Calculated properties

| compound | symmetry | system | functional | remark | result |
|---|---|---|---|---|---|
| cubic LiSrIn3P4 | P-43m | - | GGA-PBE | - | minimum optical phonon frequency ω_min at the Γ point (imaginary modes negative) 61.35 cm^-1 |
| AlB2-type NbB2 | P6/mmm | - | GGA-PBEsol | - | minimum optical phonon frequency ω_min at the Γ point (imaginary modes negative) 433.2 cm^-1 |
| Sc2InN3 | P-3m1 | +2% biaxial strain in the (10-10) plane | GGA-PBEsol | - | minimum optical phonon frequency ω_min at the Γ point (imaginary modes negative) 68.25 cm^-1; mean clamped-ion dielectric constant 9.844; direction-averaged n(0) 3.138 |
| tetragonal Hg2SeTe | P-4m2 | +3.6% shear deformation between [110] and [001] | Stillinger-Weber (force field) | - | minimum optical phonon frequency ω_min at the Γ point (imaginary modes negative) 58.14 cm^-1 |
| rhombohedral As2FeGaO6 | R3 | - | MACE-MPA-0 (machine-learned potential) | - | minimum optical phonon frequency ω_min at the Γ point (imaginary modes negative) 48.15 cm^-1 |
| orthorhombic WMo3 | Cmmm | uniaxially strained by -4.5% along [010], zero transverse strain | GGA-PBEsol | - | minimum optical phonon frequency ω_min at the Γ point (imaginary modes negative) 102.5 cm^-1 |
| MnI2 | P-3m1 | at 4 GPa | LDA | not the ground state | minimum optical phonon frequency ω_min at the Γ point (imaginary modes negative) 83.95 cm^-1 |
| tetragonal Al2CoCu | P4/mmm | under uniaxial strain of +2.4% in the [110] direction | r²SCAN | - | minimum optical phonon frequency ω_min at the Γ point (imaginary modes negative) 152.7 cm^-1 |